Calculated properties

* monoclinic Ga5Al3C6 (Pm): r2SCAN reflectivity R(λ = 589 nm) 28.61 %, refractive index at a wavelength of 589 nm 3.300, k (589 nm) 0.045, refractive index at a wavelength of 193 nm 2.451, k (193 nm) 1.987
* FeCd6 (Cmcm): PBEsol reflectivity R(λ = 589 nm) 67.86 %, refractive index at a wavelength of 589 nm 3.727, k (589 nm) 4.902, refractive index at a wavelength of 193 nm 0.346, k (193 nm) 1.636
* orthorhombic Mg6Ba2Si2Ge (Amm2): r2SCAN reflectivity R(λ = 589 nm) 49.40 %, refractive index at a wavelength of 589 nm 4.235, k (589 nm) 2.464, refractive index at a wavelength of 193 nm 0.623, k (193 nm) 1.688
* hexagonal Al3PtTa2 (P63/mmc): WC reflectivity R(λ = 589 nm) 49.26 %, refractive index at a wavelength of 589 nm 3.630, k (589 nm) 2.680, refractive index at a wavelength of 193 nm 2.042, k (193 nm) 2.563
* rhombohedral IrBa4S6 (R-3c): PBEsol reflectivity R(λ = 589 nm) 26.36 %, refractive index at a wavelength of 589 nm 3.059, k (589 nm) 0.375, refractive index at a wavelength of 193 nm 1.914, k (193 nm) 1.609
* cubic Sc4C3 (I-43d), W at the Sc position (WSc), 1-in-16 replacement: r2SCAN reflectivity R(λ = 589 nm) 43.59 %, refractive index at a wavelength of 193 nm 2.090, k (193 nm) 1.893
* orthorhombic TiZr2O4 (Fmmm): v2-sregTM reflectivity R(λ = 589 nm) 66.15 %, refractive index at a wavelength of 589 nm 1.983, refractive index at a wavelength of 193 nm 2.185, k (193 nm) 0.601
* SrAu4In (F-43m), K substituting for Sr, 12.5% K: r2SCAN reflectivity R(λ = 589 nm) 66.21 %, refractive index at a wavelength of 589 nm 1.956, k (589 nm) 3.797, refractive index at a wavelength of 193 nm 1.237, k (193 nm) 1.492